We ran r2SCAN+rVV10 on trigonal CsInGa2Cl8 (P-3) and found that its conduction-band density-of-states effective mass is 0.58 m_0, its conduction band effective density of states N_c at 300 K is 1.1e+19 cm⁻³, its energy separation to the next conduction band is 0.66 eV, its m_h* is 4.7 m_0, its density of states effective mass of holes is 9.5 m_0 and its effective density of states in the valence band at 300 K is 7.4e+20 cm⁻³. When monoclinic KCaCdBr5 (C2/c) is calculated with r2SCAN+rVV10, the conduction-band density-of-states effective mass is 0.42 m_0, the conduction band effective density of states N_c at 300 K is 6.9e+18 cm⁻³, the energy separation to the next conduction band is 0.72 eV, the m_h* is 2.5 m_0, the density of states effective mass of holes is 2.8 m_0 and the effective density of states in the valence band at 300 K is 1.2e+20 cm⁻³. We ran r2SCAN on rhombohedral KReF6 (R-3m) and found that its conduction-band density-of-states effective mass is 3.8 m_0, its conduction band effective density of states N_c at 300 K is 1.9e+20 cm⁻³, its E(next same-spin CB) − E(lowest CB) is 4.56 eV, its E_CBM(opposite spin) − E_CBM is 0.82 eV, its m_h* is 20 m_0 and its density of states effective mass of holes is 8.6 m_0. When orthorhombic NH4HF2 (Pmna) is calculated with r2SCAN+rVV10, the conduction-band density-of-states effective mass is 0.56 m_0, the conduction band effective density of states N_c at 300 K is 1e+19 cm⁻³, the energy separation to the next conduction band is 2.14 eV, the m_h* is 9.9 m_0, the density of states effective mass of holes is 12 m_0 and the effective density of states in the valence band at 300 K is 1e+21 cm⁻³. When orthorhombic Sr3FeN3 (Cmcm) is calculated with r2SCAN, the conduction-band density-of-states effective mass is 4.7 m_0, the conduction band effective density of states N_c at 300 K is 2.6e+20 cm⁻³, the E(next same-spin CB) − E(lowest CB) is 0.10 eV, the m_h* is 1.7 m_0, the density of states effective mass of holes is 2.4 m_0 and the effective density of states in the valence band at 300 K is 9.4e+19 cm⁻³. We ran r2SCAN+rVV10 on AgIn5S8 (P-42m) and found that its conduction-band density-of-states effective mass is 0.20 m_0, its conduction band effective density of states N_c at 300 K is 2.3e+18 cm⁻³, its energy separation to the next conduction band is 1.39 eV, its m_h* is 1.5 m_0, its density of states effective mass of holes is 5.3 m_0 and its effective density of states in the valence band at 300 K is 3e+20 cm⁻³. We ran r2SCAN+U on triclinic Co2MnV3(PO4)6 (P1) and found that its conduction-band density-of-states effective mass is 8.5 m_0, its conduction band effective density of states N_c at 300 K is 6.3e+20 cm⁻³, its E(next same-spin CB) − E(lowest CB) is 0.01 eV, its E_CBM(opposite spin) − E_CBM is 0.95 eV, its m_h* is 17 m_0 and its density of states effective mass of holes is 7.7 m_0. When NaInTe2 (I4/mcm) is calculated with r2SCAN+rVV10, the conduction-band density-of-states effective mass is 0.25 m_0, the conduction band effective density of states N_c at 300 K is 3.1e+18 cm⁻³, the energy separation to the next conduction band is 2.21 eV, the m_h* is 0.62 m_0, the density of states effective mass of holes is 1.7 m_0 and the effective density of states in the valence band at 300 K is 5.7e+19 cm⁻³. When monoclinic NaHgMnCl6 (C2/c) is calculated with r2SCAN+U+rVV10, the conduction-band density-of-states effective mass is 15 m_0, the conduction band effective density of states N_c at 300 K is 1.5e+21 cm⁻³, the E(next same-spin CB) − E(lowest CB) is 0.00 eV, the m_h* is 18 m_0, the density of states effective mass of holes is 13 m_0 and the effective density of states in the valence band at 300 K is 1.2e+21 cm⁻³. When FeSe3O9 (Cc) is calculated with r2SCAN+U, the conduction-band density-of-states effective mass is 4.5 m_0, the conduction band effective density of states N_c at 300 K is 2.4e+20 cm⁻³, the E(next same-spin CB) − E(lowest CB) is 0.06 eV, the density of states effective mass of holes is 25 m_0, the effective density of states in the valence band at 300 K is 3.1e+21 cm⁻³ and the E(VB) − E(VB−1) in the spin channel of the valence-band maximum is 1.32 eV. We ran r2SCAN on orthorhombic SrSnS3 (Cmcm) and found that its conduction-band density-of-states effective mass is 0.19 m_0, its conduction band effective density of states N_c at 300 K is 2.1e+18 cm⁻³, its energy separation to the next conduction band is 1.75 eV, its m_h* is 1.1 m_0, its density of states effective mass of holes is 1.4 m_0 and its effective density of states in the valence band at 300 K is 4.1e+19 cm⁻³. When C15H11N3O4S (P21) is calculated with r2SCAN+rVV10, the conduction-band density-of-states effective mass is 4.1 m_0, the conduction band effective density of states N_c at 300 K is 2.1e+20 cm⁻³, the energy separation to the next conduction band is 0.00 eV, the m_h* is 3.5 m_0, the density of states effective mass of holes is 3.4 m_0 and the effective density of states in the valence band at 300 K is 1.6e+20 cm⁻³. We ran r2SCAN on FrAlH4 (I41/amd) and found that its conduction-band density-of-states effective mass is 0.70 m_0, its conduction band effective density of states N_c at 300 K is 1.5e+19 cm⁻³, its energy separation to the next conduction band is 0.74 eV, its m_h* is 2.6 m_0, its density of states effective mass of holes is 5.5 m_0 and its effective density of states in the valence band at 300 K is 3.2e+20 cm⁻³. When triclinic C18H34Ge4S2 (P-1) is calculated with r2SCAN+rVV10, the conduction-band density-of-states effective mass is 5.4 m_0, the conduction band effective density of states N_c at 300 K is 3.1e+20 cm⁻³, the energy separation to the next conduction band is 1.27 eV, the m_h* is 3.7 m_0, the density of states effective mass of holes is 7.0 m_0 and the effective density of states in the valence band at 300 K is 4.7e+20 cm⁻³. We ran r2SCAN on RbNaSiF6 (P312) and found that its conduction-band density-of-states effective mass is 0.62 m_0, its conduction band effective density of states N_c at 300 K is 1.2e+19 cm⁻³, its energy separation to the next conduction band is 3.09 eV, its density of states effective mass of holes is 48 m_0, its effective density of states in the valence band at 300 K is 8.3e+21 cm⁻³ and its splitting of the top two valence bands is 0.00 eV. When triclinic La2FeGeO6 (P-1) is calculated with r2SCAN+U, the conduction-band density-of-states effective mass is 8.1 m_0, the conduction band effective density of states N_c at 300 K is 5.8e+20 cm⁻³, the E(next same-spin CB) − E(lowest CB) is 0.00 eV, the m_h* is 7.0 m_0, the density of states effective mass of holes is 7.7 m_0 and the effective density of states in the valence band at 300 K is 5.3e+20 cm⁻³. When C18H18N4O10S2 (P-1) is calculated with r2SCAN+rVV10, the conduction-band density-of-states effective mass is 3.1 m_0, the conduction band effective density of states N_c at 300 K is 1.4e+20 cm⁻³, the energy separation to the next conduction band is 0.23 eV, the m_h* is 6.7 m_0, the density of states effective mass of holes is 7.8 m_0 and the effective density of states in the valence band at 300 K is 5.5e+20 cm⁻³. We ran r2SCAN+rVV10 on monoclinic Pb3Sb8S15 (C2/c) and found that its conduction-band density-of-states effective mass is 1.4 m_0, its conduction band effective density of states N_c at 300 K is 4e+19 cm⁻³, its energy separation to the next conduction band is 0.01 eV, its m_h* is 1.4 m_0, its density of states effective mass of holes is 1.4 m_0 and its effective density of states in the valence band at 300 K is 4.3e+19 cm⁻³. When BaEuH2Br2 (P4mm) is calculated with r2SCAN, the conduction-band density-of-states effective mass is 0.57 m_0, the conduction band effective density of states N_c at 300 K is 1.1e+19 cm⁻³, the E(next same-spin CB) − E(lowest CB) is 0.73 eV and the E(VB) − E(VB−1) in the spin channel of the valence-band maximum is 0.00 eV. When KNaReCl6 (P-31c) is calculated with r2SCAN+rVV10, the conduction-band density-of-states effective mass is 11 m_0, the conduction band effective density of states N_c at 300 K is 8.9e+20 cm⁻³, the E(next same-spin CB) − E(lowest CB) is 0.00 eV, the m_h* is 8.8 m_0, the density of states effective mass of holes is 6.6 m_0 and the effective density of states in the valence band at 300 K is 4.3e+20 cm⁻³. When monoclinic RbBiO2 (C2/c) is calculated with r2SCAN, the conduction-band density-of-states effective mass is 1.0 m_0, the conduction band effective density of states N_c at 300 K is 2.6e+19 cm⁻³, the energy separation to the next conduction band is 1.27 eV, the m_h* is 1.9 m_0, the density of states effective mass of holes is 2.5 m_0 and the effective density of states in the valence band at 300 K is 9.7e+19 cm⁻³. We ran r2SCAN+U on monoclinic RbTl2MoF6 (P21/c) and found that its conduction-band density-of-states effective mass is 0.45 m_0, its conduction band effective density of states N_c at 300 K is 7.6e+18 cm⁻³, its E(next same-spin CB) − E(lowest CB) is 0.00 eV, its E_CBM(opposite spin) − E_CBM is 0.09 eV, its m_h* is 27 m_0 and its density of states effective mass of holes is 15 m_0. We ran r2SCAN+rVV10 on triclinic C16H11N3 (P-1) and found that its conduction-band density-of-states effective mass is 7.1 m_0, its conduction band effective density of states N_c at 300 K is 4.7e+20 cm⁻³, its energy separation to the next conduction band is 0.00 eV, its m_h* is 12 m_0, its density of states effective mass of holes is 9.4 m_0 and its effective density of states in the valence band at 300 K is 7.3e+20 cm⁻³. When vacancy-ordered double perovskite K2PdCl6 (Fm-3m) is calculated with r2SCAN, the conduction-band density-of-states effective mass is 1.4 m_0, the conduction band effective density of states N_c at 300 K is 4.3e+19 cm⁻³, the energy separation to the next conduction band is 0.79 eV, the m_h* is 1.9 m_0, the density of states effective mass of holes is 7.6 m_0 and the effective density of states in the valence band at 300 K is 5.2e+20 cm⁻³. When hexagonal RbZnBe3F9 (P-6c2) is calculated with r2SCAN, the conduction-band density-of-states effective mass is 0.63 m_0, the conduction band effective density of states N_c at 300 K is 1.2e+19 cm⁻³, the energy separation to the next conduction band is 1.27 eV, the m_h* is 18 m_0, the density of states effective mass of holes is 24 m_0 and the effective density of states in the valence band at 300 K is 3e+21 cm⁻³. We ran r2SCAN+rVV10 on tetragonal BaCuBr4 (I-4m2) and found that its conduction-band density-of-states effective mass is 8.6 m_0, its conduction band effective density of states N_c at 300 K is 6.3e+20 cm⁻³, its E(next same-spin CB) − E(lowest CB) is 2.61 eV, its m_h* is 2.2 m_0, its density of states effective mass of holes is 5.4 m_0 and its effective density of states in the valence band at 300 K is 3.2e+20 cm⁻³. We ran r2SCAN on monoclinic Na7BiO6 (C2/m) and found that its conduction-band density-of-states effective mass is 0.41 m_0, its conduction band effective density of states N_c at 300 K is 6.6e+18 cm⁻³, its energy separation to the next conduction band is 3.09 eV, its m_h* is 6.1 m_0, its density of states effective mass of holes is 6.8 m_0 and its effective density of states in the valence band at 300 K is 4.4e+20 cm⁻³. We ran r2SCAN+U on orthorhombic MgFeGaO4 (Imma) and found that its conduction-band density-of-states effective mass is 5.6 m_0, its conduction band effective density of states N_c at 300 K is 3.4e+20 cm⁻³, its E(next same-spin CB) − E(lowest CB) is 0.29 eV, its m_h* is 2.0 m_0, its density of states effective mass of holes is 6.3 m_0 and its effective density of states in the valence band at 300 K is 4e+20 cm⁻³. When Ag2PbMgCl6 (R3) is calculated with r2SCAN+rVV10, the conduction-band density-of-states effective mass is 2.2 m_0, the conduction band effective density of states N_c at 300 K is 8e+19 cm⁻³, the energy separation to the next conduction band is 0.40 eV, the m_h* is 2.3 m_0, the density of states effective mass of holes is 7.5 m_0 and the effective density of states in the valence band at 300 K is 5.2e+20 cm⁻³. We ran r2SCAN+rVV10 on monoclinic HgAsS2Br (P21/m) and found that its conduction-band density-of-states effective mass is 1.5 m_0, its conduction band effective density of states N_c at 300 K is 4.7e+19 cm⁻³, its energy separation to the next conduction band is 1.08 eV, its m_h* is 0.30 m_0, its density of states effective mass of holes is 2.8 m_0 and its effective density of states in the valence band at 300 K is 1.2e+20 cm⁻³. When trigonal NaTl3Be2Cl8 (P-3m1) is calculated with r2SCAN+rVV10, the conduction-band density-of-states effective mass is 1.5 m_0, the conduction band effective density of states N_c at 300 K is 4.6e+19 cm⁻³, the energy separation to the next conduction band is 0.41 eV, the m_h* is 1.5 m_0, the density of states effective mass of holes is 3.9 m_0 and the effective density of states in the valence band at 300 K is 1.9e+20 cm⁻³. We ran r2SCAN+rVV10 on C16H32N2O9 (C2) and found that its conduction-band density-of-states effective mass is 4.1 m_0, its conduction band effective density of states N_c at 300 K is 2.1e+20 cm⁻³, its energy separation to the next conduction band is 0.34 eV, its m_h* is 6.6 m_0, its density of states effective mass of holes is 6.0 m_0 and its effective density of states in the valence band at 300 K is 3.7e+20 cm⁻³.